First-principles data

crystal  space group  system  functional  remark  result
TiO2 (rutile)  -  (001) thin film strained to match RhO2 in plane, space group P42/mnm, a ≤ b in the ideal rutile setting  r2SCAN+rVV10  this method missed its lab check; r2SCAN+rVV10 missed a lab check of how strain shifts anatase's soft mode; undoped rutile TiO2 comes out much too soft  soft-mode wavenumber along a 146 cm^-1; soft-mode frequency ωs in the b direction 146 cm^-1; c-axis soft-mode frequency 141 cm^-1; soft-mode fraction of the ionic dielectric constant along a 0.96; Δε_soft/ε_ion along b 0.96; c-axis soft-mode contribution normalized to the c-axis ionic dielectric constant 1
hexafluoroacetylacetone (enol) adsorbed on bare InP(110)  -  not dissociated, surface concentration 0.68E14 cm-2  RPBE-D3//r2SCAN+rVV10  the same calculation in r2SCAN+rVV10 missed its lab check  E_ads (negative for stable adsorption) -0.65 eV
cleavage of the Si–O bond by HF in water for the Si(OSiH3)2(OH)-OSiH3 cluster model of SiO2  -  with 3 extra explicit water molecules and 1 M etchant, via an associative route  ωB97M-V/C-PCM//B3LYP-D4  this method missed its lab check  Gibbs energy change ΔG for forming the prereaction complex from the separated reactants at 25 °C 35.0 kJ mol⁻¹; free energy of TS1 with respect to the isolated reactants at 25 °C (Si–F formation with 2 H transfers) 67.3 kJ mol⁻¹; ΔG(INT1, adduct) at 25 °C relative to separated reactants 58.2 kJ mol⁻¹; Gibbs free energy of the second intermediate (adduct) relative to the separated reactants at 25 °C 45.2 kJ mol⁻¹; product-complex free energy at 25 °C, referenced to the free reactants 21.7 kJ mol⁻¹
cubic Al3Li  Pm-3m, #221  antisite lithium on the aluminum sublattice (Li_{Al})  RPBE + dilute-defect thermodynamics  not checked against measurements; defects are too plentiful for the dilute model  effective energy of formation of the defect at low temperature, stoichiometric crystal 0.23 eV
free pair of neutral nickel and osmium atoms  -  most stable electronic state found, E = 0 for the dissociated atoms  scalar-relativistic PBE0  not checked against measurements; lacks spin-orbit coupling, which matters here  potential energy of interaction with the atoms 1 Å apart 140.7 eV; potential energy of interaction with the atoms 1.1 Å apart 83.89 eV; potential energy of interaction with the atoms 1.2 Å apart 50.03 eV; potential energy of interaction with the atoms 1.3 Å apart 29.67 eV; potential energy of interaction with the atoms 1.4 Å apart 17.34 eV; potential energy of interaction with the atoms 1.5 Å apart 9.858 eV
amorphous InGaZnO4 generated with a cooling rate of 270 K/ps  -  Ga atom (bonded to 4 O; 3.00 Å from the defect) at interstitial H (charge -1; as H on metal; nearest metals Zn at 1.7 Å, In at 1.9 Å, Zn at 2.6 Å, Ga at 2.8 Å and Ga at 3.0 Å)  r²SCAN  such values missed their lab check; a learned potential made the glass; usually not the lowest form at this charge  ⁷¹Ga quadrupolar coupling constant C_Q 19.5 MHz; ηQ 0.39
cubic LiPdIn2  Fm-3m, #225  relaxed using the r2SCAN functional  r²SCAN  -  Sharvin conductance per unit area through the (001) plane 0.603 ×10¹⁵ S/m²; Sharvin conductance per unit area through the (110) plane 0.614 ×10¹⁵ S/m²; Sharvin conductance per unit area through the (111) plane 0.640 ×10¹⁵ S/m²
hydroxyl-terminated β-Ga2O3(010), 5.8 terminal OH and 5.8 bridging OH per nm²  -  reaction O-H* + SnI4 → O-SnI3* + HI (first ligand exchange), 1.37 nm² simulation cell  r2SCAN+rVV10  this method missed its lab check on barriers; a higher saddle may lie on the way  activation barrier from an intermediate 0.95 eV; saddle-point energy relative to the separated reactants -0.58 eV; Eb,rev from an intermediate state 0.91 eV; maximum uphill energy along the full pathway through desorption, from any state to any later one 1.37 eV
the reaction Al(N(CH3)2)3I* → Al(N(CH3)2)3* + I* on Al-terminated θ-CuAl2(001)  -  -  rev-vdW-DF2  this method missed its lab check  activation energy from the adsorbed reactant 0.82 eV
*BH2F → *BHF + *H over Ru(0001)  -  -  r2SCAN+rVV10//rev-vdW-DF2  the same calculation in rev-vdW-DF2 missed its lab check; a bond is so stretched that an adsorbate may be little more than its pieces; a reactant or product has no intact minimum  activation energy from the adsorbed reactant 0.10 eV
clean Mo(110)  -  C atom (bonded to H and 2 C, and to Mo of the surface; C-C 1.43 to 1.46 Å, C-surface Mo 2.21 Å; one of 2 alike) of intact adsorbed benzaldehyde, areal coverage of 0.89 per square nanometer  r2SCAN ΔSCF on r2SCAN+rVV10 geometries  its lab check passed, but had no case like this  C 1s XPS peak position on a Fermi-referenced binding-energy scale calibrated with one measured line 283.99 eV
wurtzite zinc(II) oxide  P6_3mc, #186  copper at the zinc position neighboring the zinc self-interstitial (Cu_{Zn}–Zn_{i}), charge +1, atom: O with 1 Cu at 1.84 Å and 4 Zn at 2.03 to 2.24 Å, 1.8 Å from the defect  HSE06 ΔSCF on r2SCAN geometries  such values missed their lab check  O 1s core-level binding energy shift from the defect-free crystal 0.99 eV
monoclinic HfO2  P21/c  S on O's site next to interstitial N, charge -3, on the O site with 3 Hf at 2.04 to 2.14 Å, atom: Hf with 5 O at 2.04 to 2.46 Å, 1 N at 2.06 Å and 1 S at 2.51 Å, 2.1 Å from the defect  r²SCAN  -  QTAIM atomic charge of Hf in the ground state 2.48 e; Δq_Bader(Hf) relative to the pristine bulk -0.17 e
dissociative ionization of gaseous BiH by electron impact to form Bi⁺ + H + 2 e⁻  -  -  CCSD(T)//ωB97X-D3(BJ)  not checked against measurements; an atom's spin-orbit lowering may be too small  reaction threshold energy from thermochemistry at 0 K 9.42 eV
F/Si(110) at a coverage of one F on every top-layer Si atom  -  etch step (*Si)SiF3 → *SiF + SiF2(g) (SiF2 leaving; once the site has reacted with 2 F2), lateral cell size: 1.25 nm²  r2SCAN+rVV10  this method missed its lab check on barriers; may include the relief of strain in an etched pit  Ea,rev (from adsorbed products) 0.53 eV
gaseous InCl3⁻  -  doublet, anion of: indium trichloride  ωB97X-D3(BJ)  -  harmonic wavenumber of normal mode 1 of 6 in order of increasing frequency 82 cm^-1; harmonic wavenumber of normal mode 2 of 6 in order of increasing frequency 84 cm^-1; harmonic wavenumber of normal mode 3 of 6 in order of increasing frequency 106 cm^-1; harmonic wavenumber of normal mode 4 of 6 in order of increasing frequency 292 cm^-1; harmonic wavenumber of normal mode 5 of 6 in order of increasing frequency 296 cm^-1; harmonic wavenumber of normal mode 6 of 6 in order of increasing frequency 296 cm^-1
hydroxylated ZrO2(-111) in the monoclinic phase, with 4.5 bridging OH/nm²  -  reaction O-[C3H9Si]* + Zr(NMe2)4 → O-Zr(NMe2)3* + [C3H9Si]NMe2 (Zr(NMe2)4 = tetrakis(dimethylamido)zirconium) at a full inhibitor layer of (dimethylamino)trimethylsilane (bound by SiMe3(NMe2) + H* → SiC3H9* + C2H7N; 3.0 per nm²), 1.33 nm² periodic slab model  r2SCAN+rVV10  not checked against measurements  reaction energy from the separated reactants to the adsorbed products 1.93 eV; overall energy change of reaction from isolated reactants to isolated products -0.05 eV
gaseous GeH(CF3)  -  name: hydrido(trifluoromethyl)germanium  r2SCAN-D4//ωB97X-D3(BJ)  not checked against measurements  IP_vert 9.79 eV; IE_ad 9.25 eV; vertical electron affinity 1.76 eV; adiabatic electron affinity EA_ad 1.90 eV; VDE (anion) 1.96 eV
free-standing Hf0.5Zr0.5O2 slab (parent phase: polar orthorhombic Pca21, orientation: (001), cation layers: 6)  -  polar axis c, Hf and Zr in alternate planes, 1×2 cell, with 2 × (OH⁻ added on the positive face and H⁺ added on the negative face), doped with 2 Y for Hf and 1 O vacancy per 53 Å² cell, dopants in the middle layers  one-shot HSE06 on r2SCAN+rVV10 orbitals and geometries  not checked against measurements; the doped film is only metastable; includes a lasting rearrangement of the host; sensitive to the arrangement of H; the k-mesh can miss a band edge  IE (positive polar face) 7.52 eV; ionisation energy at the polarisation's negative face 7.30 eV; electron affinity of the positive polar surface 2.21 eV; EA of the negatively polarized surface 2.00 eV; calculated band-gap energy (counting any surface states) 5.31 eV
Ti at the Al(111)/Ti-terminated TiN(111) coincidence interface  -  A = 0.90 nm² per solute, coincidence lattice of 13:12 surface meshes, azimuthal rotation 16.1°, TiN strained by -1.7% and -1.7%  GGA-PBEsol  the same calculation in r2SCAN missed its lab check; an idealized interface, with no sites tried inside the TiN; may depend on the cell's size; the fracture surfaces are metastable; the conductor would break within itself first  Rice-Wang strengthening energy per solute atom (positive = strengthening, negative = embrittling), solute remaining on the TiN surface 2.29 eV
H3O⁺-mediated Ge–O bond hydrolysis in Ge(OH)3–OGe(OH)3 (GeO2 cluster model) in aqueous solution  -  with 3 extra explicit water molecules and 1 M etchant, via an associative route  ωB97M-V/C-PCM//B3LYP-D4  this method missed its lab check; in ωB97M-V/SMD it lies below a neighboring minimum, so is no barrier from that side; probably too high, as the hydronium must stay beside the bond  ΔG of TS1 for Ge-O bond formation at 25 °C with respect to the separate reactants 43.8 kJ mol⁻¹; ΔG(separated reactants → TS2) at 25 °C (H transfer) 46.9 kJ mol⁻¹
non-crystalline Si3N4 with 4.3 surface NH2 and 4.3 surface NH per square nanometer  -  reaction [C2H3O2]* + MoF6 → F* + [C2H3O2]MoF5 at a full inhibitor layer of acetic acid (bound by AcOH + NH2* → C2H3O2* + NH3; 4.3 per nm²), less one molecule per cell,, 1.16 nm² periodic slab model  rev-vdW-DF2//r2SCAN+rVV10  not checked against measurements; its edge-sharing tetrahedra may be unusually reactive; one patch of a glass that a learned potential made; the slab has a lower form  overall energy change of reaction from isolated reactants to isolated products -0.09 eV
added Cu atom in a-MgSiO3  -  cell average, taking the minimum-energy configuration from each cell  HSE06 on r2SCAN geometries  not checked against measurements; a learned potential made the glass  (1+/2+) CTL above the VBM 1.14 eV; (1-/1+) CTL above the VBM 4.39 eV
charge-compensated Ni-doped HfO2, space group Pbcn (No. 60), 3.12% cation-site doping, 1.56% of O sites vacant  -  no applied stress, one SQS realization with cell contents Hf31NiO63  r2SCAN+rVV10  -  average Bader charge of Ni 1.30 e; average Bader charge of Hf 2.73 e; average Bader charge of O -1.37 e
(Zn, Ti)-codoped w-Al0.67Sc0.33N with Zn on 8.33% and Ti on 8.33% of cation sites  -  no applied stress, one SQS realization with cell contents Al24Sc16Ti4Zn4N48  GGA-PBEsol  -  ε⊥(0) relative to c at fixed strain 11.06; static dielectric constant along c at fixed strain 18.16
α-cristobalite SiO2(101) with 4.9 single silanols per nm²  -  etch step (*O)3SiH + HF(g) + H2O(g) → (*O)2SiHF + *OH + H2O(g) (HF breaking the Si-O back bond, with H2O as the proton's relay), 1.63 nm² cell  HSE06-D3(BJ)//r2SCAN+rVV10 with a ωB97M-V cluster correction  r2SCAN+rVV10 missed its lab check on barriers  reaction barrier measured from the adsorbed initial state 1.22 eV; relative TS energy (separated reactants = 0) -0.03 eV; Ea,rev (from adsorbed products) 0.40 eV
diffusion of the Sc self-interstitial along the coincidence interface of Al3Sc(111) with Ta-terminated WC-type TaN(0001)  -  near-coincidence 1:4 cell, rotated through 0°, TaN layer under -1.6% and -1.6% in-plane strain  GGA-PBEsol  the same calculation in r2SCAN missed its lab check; an idealized interface; the defect's lowest form includes an antisite, and might come apart  segregation energy referenced to the identical defect in bulk Al3Sc (negative values favor segregation) -0.54 eV
c-boron nitride  -  titanium at the boron position (Ti_{B}), +1 charge state, excluding phonon scattering by free carriers  r2SCAN + T-matrix and Boltzmann transport  this method missed its lab check on dopants that give free carriers; the defect's scattering is probably a little low  threshold defect concentration (10% decrease in lattice thermal conductivity κ_lat, 300 K) 3e+18 cm^-3; threshold defect concentration (50% decrease in lattice thermal conductivity κ_lat, 300 K) 5.6e+19 cm^-3
clean W(110)  -  reaction [C5H7O2]* + Mo(NMe2)4 → NMe2* + [C5H7O2]Mo(NMe2)3* (Mo(NMe2)4 = tetrakis(dimethylamido)molybdenum) at a full inhibitor layer of acetylacetone (enol) (bound by Hacac → C5H7O2* + ½ H2; 2.7 per nm²), less one molecule per cell,, 1.48 nm² periodic slab model  optB88-vdW//r2SCAN+rVV10  not checked against measurements; from a constrained structure, not a true saddle  ETS − E(separated reactants) 1.48 eV
hexagonal molybdenum monophosphide (MoP)  P-6m2, #187  suspended 1.21 nm diameter [2-1-10]-oriented nanowire, wire stoichiometry Mo13P13, 26 atoms in the 1D unit cell  r²SCAN  magnetic here, unlike the bulk, perhaps spuriously; functionals differ widely on its moments  g(EF), electronic density of states per atom at the Fermi level 0.533 states/(eV atom)
interstitial O in amorphous In-Ga oxide (In:Ga = 3:1)  -  at a site where it rests at charge 0 as a peroxide ion, with O bonded to Ga at 1.95 Å, In at 2.22 Å, and O bonded to Ga at 1.93 Å, In at 2.33 Å  HSE06 (relaxed in HSE06)  a learned potential made the glass; not checked against measurements, and a related check on crystals missed; the RPA puts such levels lower in energy; one site in one model  (2-/0) CTL below the CBM 0.50 eV
amorphous phase of In-Ga-Zn-O with 2:1:2 cation stoichiometry  -  O atom (bonded to 2 In, 1 Ga and 1 Zn at 1.82 to 2.40 Å), non-defective cell, melt-quench realization 1  LAK on r2SCAN geometries  such values missed their lab check; a learned potential made the glass  ¹⁷O quadrupole coupling constant (C_Q) 3.17 MHz